Computed values

Within HSE06 hybrid DFT, Na on Zn's site next to Na on Zn's site in wurtzite ZnO in P63mc (charge -1, spin 1/2, about Cs symmetry, nucleus: Zn with 4 O at 1.92 to 1.99 Å, 3.08 Å from the atom with the most spin) (remark: the isotropic part lacks core polarization) is found to have a ⁶⁷Zn A-tensor principal value closest to zero of -2.62 MHz, an intermediate-magnitude principal value of the ⁶⁷Zn hyperfine tensor of -2.81 MHz and a largest-magnitude principal value of the ⁶⁷Zn hyperfine tensor of -3.10 MHz. An Au_Ga center in monoclinic InGaZnO4 (IGZO) in #10 (Ga and Zn ordered in rows, charge -1, spin 1/2, about Cs symmetry, nucleus: Zn with 5 O at 1.99 to 2.12 Å, 3.13 Å from the atom with the most spin, mean of 2 alike) was studied in HSE06 hybrid DFT (remark: the isotropic part lacks core polarization), where its ⁶⁷Zn A-tensor principal value closest to zero equals -3.97 MHz, its intermediate-magnitude principal value of the ⁶⁷Zn hyperfine tensor equals -4.15 MHz and its largest-magnitude principal value of the ⁶⁷Zn hyperfine tensor equals -4.20 MHz.